Crystal	Symmetry	Case	Theory	Remark	Result
TiRu4Pt	F-43m	-	SCAN+rVV10	-	N(E) within ~0.2 eV of EF 1.524 states/eV per atom
NbRh₂Al₃	P4/mmm	-	OFR2	-	N(E) within ~0.2 eV of EF 0.376 states/eV per atom
Ir₃Ga₂Al	P4/mmm	under biaxial strain of +0.75% in the (001) plane	HSE06	doubtful: the average over energy may be far from the value at the Fermi level itself, and can even change the other way	N(E) within ~0.2 eV of EF 0.209 states/eV per atom
Hf4RhCd	P4/mmm	on the lattice of Hf4RhIn	HSE06	-	N(E) within ~0.2 eV of EF 0.481 states/eV per atom
SrCaF₂	R3̄m	-	HSE06	-	N(E) within ~0.2 eV of EF 0.142 states/eV per atom; Voigt–Reuss–Hill shear modulus 21.58 GPa; Young's modulus (Voigt–Reuss–Hill average) 55.54 GPa; elastic tensor component C11 72.57 GPa; elastic tensor component C12 29.96 GPa; elastic tensor component C13 27.40 GPa
Ti₆GaSi	P6̄m2	-	r2SCAN	-	N(E) within ~0.2 eV of EF 0.628 states/eV per atom
La2RhPd	Amm2	-	OFR2	-	N(E) within ~0.2 eV of EF 0.601 states/eV per atom; avg. Fermi velocity vF 5.042 10⁵ m/s
CoPt8	I4/mmm	-	HSE06	-	N(E) within ~0.2 eV of EF 0.601 states/eV per atom; spin polarization near the Fermi level -1.01 %; maximum site-projected spin moment 2.522 μ_B
Cu₂Ag₃	C2/m	-	r2SCAN	-	N(E) within ~0.2 eV of EF 0.265 states/eV per atom
TiMoS₃Se	P3m1	uniaxial [112̄0] strain of +1.5%	HSE06+D3(BJ)	-	N(E) within ~0.2 eV of EF 0.172 states/eV per atom; E_strained − E_unstrained 2.244 meV atom⁻¹; uniaxial stress (+ tensile, − compressive) 2.664 GPa
B2 PdAl	Pm-3m	+1.12% shear strain between [110] and [001]	r2SCAN	-	N(E) within ~0.2 eV of EF 0.299 states/eV per atom; avg. Fermi velocity vF 11.01 10⁵ m/s; E_strained − E_unstrained 0.531 meV atom⁻¹; shear stress τ 1.083 GPa
Sc₃AlO	Pm3̄m	-	HSE06	-	N(E) within ~0.2 eV of EF 0.511 states/eV per atom
cubic TiC	-	-	TPSS	-	N(E) within ~0.2 eV of EF 0.146 states/eV per atom
hexagonal WC	-	uniaxial [0001] strain of +1.6%	r2SCAN	-	N(E) within ~0.2 eV of EF 0.122 states/eV per atom; E_strained − E_unstrained 7.560 meV atom⁻¹; uniaxial stress (+ tensile, − compressive) 14.35 GPa
Ti₂ZnGa	I4/mmm	-	mBEEF	-	N(E) within ~0.2 eV of EF 0.809 states/eV per atom; avg. Fermi velocity vF 3.294 10⁵ m/s
TiTaNb₂N₄	P4mm	with the lattice vectors of HfTaNb₂N₄	PBEsol	-	N(E) within ~0.2 eV of EF 0.453 states/eV per atom